Within LDA, Ni2GaAs (Pmn2_1) is found to have a ΔEf of -0.40 eV per atom.